{"compound": "diamond cubic elemental silicon", "system": "F–C complex (Fᵢ–C_{Si}), charge 0, spin 1/2, about Cs symmetry, nucleus: Si with 4 Si at 2.33 to 2.39 Å, 2.39 Å from the atom with the most spin, mean of 2 alike", "method": "HSE06", "remark": "this charge is never the stable one; probably depends on the cell's size; the isotropic part lacks core polarization", "²⁹Si isotropic hyperfine coupling constant [MHz]": -53.5, "anisotropic ²⁹Si hyperfine constant b (A∥ = a + 2b) [MHz]": -2.55}